Relaxed structures from a DFT study of these cases:
- solid Fe(C9H12Br)2 (C9H12Br has SMILES CC(C)(C)[c-]1ccc(Br)c1); molecular crystal
- gaseous Fe(C9H12Br)2 (C9H12Br has SMILES CC(C)(C)[c-]1ccc(Br)c1)

They can include metastable forms, forms that only their symmetry keeps from distorting, and reference structures, such as a clean host or a free molecule. Many lattices were held, and may come from another functional.

The crystal (Fe(C9H12Br)2), relaxed in rev-vdW-DF2 with the lattice free:
{"group": "P2_1/c", "cell": {"a": 10.668, "b": 8.841, "c": 20.376, "beta": 113.08}, "sites": [["Br", "4e", 0.1535, 0.1719, 0.6602], ["Br", "4e", 0.4427, 0.7438, 0.6329], ["C", "4e", 0.0362, 0.6842, 0.6031], ["C", "4e", 0.0698, 0.5782, 0.2311], ["C", "4e", 0.1002, 0.5688, 0.6554], ["C", "4e", 0.1159, 0.2076, 0.9363], ["C", "4e", 0.133, 0.6926, 0.2836], ["C", "4e", 0.1427, 0.7381, 0.09], ["C", "4e", 0.1452, 0.1312, 0.4668], ["C", "4e", 0.165, 0.0924, 0.9983], ["C", "4e", 0.1769, 0.5026, 0.2186], ["C", "4e", 0.1929, 0.1771, 0.8877], ["C", "4e", 0.2446, 0.5738, 0.6746], ["C", "4e", 0.2694, 0.6937, 0.6341], ["C", "4e", 0.2784, 0.687, 0.3035], ["C", "4e", 0.3048, 0.5684, 0.2624], ["C", "4e", 0.3296, 0.5675, 0.8711], ["C", "4e", 0.3847, 0.7233, 0.8625], ["C", "4e", 0.419, 0.6872, 0.4326], ["C", "4e", 0.4853, 0.2047, 0.6519], ["Fe", "4e", 0.1764, 0.7238, 0.1954], ["H", "4e", 0.0383, 0.0525, 0.2944], ["H", "4e", 0.0477, 0.0081, 0.1778], ["H", "4e", 0.0786, 0.7287, 0.8041], ["H", "4e", 0.1, 0.0458, 0.4247], ["H", "4e", 0.1036, 0.1136, 0.5079], ["H", "4e", 0.1112, 0.1083, 0.0342], ["H", "4e", 0.1313, 0.6425, 0.0544], ["H", "4e", 0.146, 0.5245, 0.4779], ["H", "4e", 0.1606, 0.246, 0.3415], ["H", "4e", 0.1774, 0.0603, 0.8673], ["H", "4e", 0.2391, 0.5784, 0.8841], ["H", "4e", 0.256, 0.1113, 0.492], ["H", "4e", 0.2752, 0.105, 0.0298], ["H", "4e", 0.3022, 0.0013, 0.3223], ["H", "4e", 0.3034, 0.1924, 0.9181], ["H", "4e", 0.321, 0.5006, 0.7125], ["H", "4e", 0.3282, 0.6735, 0.4453], ["H", "4e", 0.4033, 0.5346, 0.2631], ["H", "4e", 0.4075, 0.5054, 0.9153], ["H", "4e", 0.4106, 0.1343, 0.6102], ["H", "4e", 0.4367, 0.1854, 0.152], ["H", "4e", 0.4587, 0.5737, 0.4289], ["H", "4e", 0.4933, 0.6501, 0.7963], ["H", "4e", 0.4968, 0.7482, 0.4773]]}

A free molecule (2 Br, 18 C, 1 Fe and 24 H atoms), relaxed in rev-vdW-DF2:
45
pbc="F F F"
H -2.933 1.958 -0.069
H -3.684 2.732 -1.491
H -2.34 3.532 -0.648
H -0.748 2.277 -3.815
H -0.983 3.705 -2.774
H -2.371 3.005 -3.653
H -3.334 0.766 -2.939
H -2.59 -0.16 -1.607
H -1.732 0.032 -3.157
H 2.873 -1.274 2.914
H 3.207 -0.798 1.233
H 3.767 -2.378 1.847
H 2.044 -2.152 -0.713
H 0.92 -3.47 -0.292
H 2.654 -3.646 0.049
H 0.353 -3.953 2.134
H 1.14 -3.037 3.444
H 2.092 -4.188 2.465
H 2.627 0.133 -0.837
H -2.647 -0.217 0.753
H 0.397 -0.208 -2.348
H -0.962 -2.188 -0.056
H -0.302 3.16 0.387
H 1.098 0.211 2.996
Br 2.724 2.548 1.321
Br -1.69 1.831 3.074
C -2.73 2.554 -0.971
C -1.442 2.763 -3.111
C -2.383 0.541 -2.43
C 2.944 -1.647 1.881
C 1.82 -2.926 0.036
C 1.282 -3.442 2.43
C -1.747 1.839 -1.91
C 1.634 -2.315 1.433
C 1.715 0.723 -0.792
C -1.639 -0.4 1.116
C 0.539 0.562 -1.593
C -0.747 -1.444 0.709
C 0.162 2.345 -0.164
C 0.346 -0.194 2.323
C 1.469 1.823 0.09
C -0.952 0.368 2.109
C -0.428 1.562 -1.216
C 0.483 -1.329 1.451
Fe 0.093 0.393 0.394
